Computed values

PBEsol predicts that a pair made of a missing tungsten atom and the hydrogen interstitial in 2H-tungsten disulphide in P6<sub>3</sub>/mmc (2H polytype, at the measured lattice, charge 0, Cs symmetry, local vibrational mode: the 2nd highest of 3, a bend or wag of H across its bond to S) has a wave number within the harmonic approximation of 664 1/cm.

PBEsol at r²SCAN's lattice gives a pair made of magnesium incorporated on the zirconium sublattice and nitrogen incorporated on the oxygen sublattice in monoclinic zirconium oxide (charge +3, at a 3-fold site of O, C1 symmetry, local vibrational mode: the 3rd highest of 3) (remark: its lab check passed, but had no case like this) a wave number within the harmonic approximation of 837 1/cm.